## MgRh2Si in Fm-3m
MVS results
theoretical band gap: 0.00 eV